DFT results

r²SCAN+D3(BJ)-ATM predicts that a neutral Mg interstitial in BaMgGe (space group P213) (24-atom cell) has a calculated largest gap near EF of 0.345 eV and a calculated HOMO-LUMO gap of 0.000 eV.
PBE0-1/3 predicts that Li2MgCl4 (space group Cmmm) has a calculated largest gap near EF of 8.790 eV and a calculated HOMO-LUMO gap of 8.790 eV.
PBEsol predicts that Sn replacing Bi (site 2 of 2) in scandium bismuth indium oxide (ScBi2InO6) (space group R3, rhombohedral) (on 1 of 8 sublattice sites) (remark: doubtful) has a calculated largest gap near EF of 1.244 eV.
HSE06 predicts that As replacing W (5-fold site) in lanthanum tungsten oxide (La2W2O9) (space group P-1, triclinic) (on 1 of 4 sublattice sites) has a calculated largest gap near EF of 2.496 eV, a calculated HOMO-LUMO gap of 2.496 eV, a total spin moment per cell of 1 μB and a largest atomic spin magnetic moment of 0.584 μB.
HSE06 predicts that Ge substituting for Si (site 1 of 3) in TiSi6C7 (space group Imm2) (8.33% Ge) has a calculated largest gap near EF of 1.956 eV and a calculated HOMO-LUMO gap of 1.956 eV.
DSH+SOC predicts that As substituting for P (site 2 of 2) in GaBP2 (space group Pmc21) (1 in 16) has a calculated largest gap near EF of 0.998 eV and a calculated HOMO-LUMO gap of 0.998 eV.
r2SCAN gives Ge replacing As (site 1 of 4) in ordered GaAs0.625Sb0.375 (space group Pmm2, orthorhombic) (on 1 of 10 sublattice sites) a calculated largest gap near EF of 0.214 eV and a calculated HOMO-LUMO gap of 0.000 eV.
In the lab, undoped BaSnO3 (cubic perovskite, Pm-3m) shows a band gap of 3.0 eV (indirect, approximate). HSE06 gives a neutral Ba vacancy in BaSnO3 (space group R-3) (40-atom cell) a calculated largest gap near EF of 3.236 eV, a calculated HOMO-LUMO gap of 0.127 eV, a total spin moment per cell of 2 μB and a largest atomic spin magnetic moment of 0.390 μB.
HSE12 predicts that trirutile O6Ta2V (remark: not the ground state) has a calculated largest gap near EF of 2.050 eV, a calculated HOMO-LUMO gap of 2.050 eV and a largest atomic spin magnetic moment of 2.375 μB.
LDA predicts that cadmium zinc telluride (Cd3Zn4Te7) (space group P1, triclinic) has a calculated largest gap near EF of 0.767 eV and a calculated HOMO-LUMO gap of 0.767 eV.
HSE06 predicts that H replacing O (site 3 of 4) in BaO4Te (space group P2_1/c, monoclinic) (on 1 of 32 sublattice sites) has a calculated largest gap near EF of 1.810 eV, a calculated HOMO-LUMO gap of 1.810 eV, a total spin moment per cell of 1 μB and a largest atomic spin magnetic moment of 0.187 μB.
In the lab, undoped CdSe (P63mc) shows a band gap of 1.73 eV (bulk). PBEsol gives Zn replacing Cd in wurtzite CdSe (on 1 of 18 sublattice sites) a calculated largest gap near EF of 0.561 eV and a calculated HOMO-LUMO gap of 0.561 eV.
HSE06 predicts that SrCaSn2O6 (space group Pmn21) has a calculated largest gap near EF of 3.829 eV and a calculated HOMO-LUMO gap of 3.829 eV.
HSE06 predicts that Au replacing Ge in GeO3Zn ilmenite (on 1 of 8 sublattice sites) has a calculated largest gap near EF of 2.165 eV, a calculated HOMO-LUMO gap of 2.165 eV, a total spin moment per cell of 1 μB and a largest atomic spin magnetic moment of 0.387 μB.
DSH predicts that barium lanthanum tantalum oxide (Ba2LaTaO6) (space group R-3, rhombohedral) has a calculated largest gap near EF of 6.299 eV and a calculated HOMO-LUMO gap of 6.299 eV.
CAM-B3LYP gives cesium lithium titanium oxide (Cs2Li2TiO4) (space group P-1, triclinic) a calculated largest gap near EF of 8.547 eV and a calculated HOMO-LUMO gap of 8.547 eV.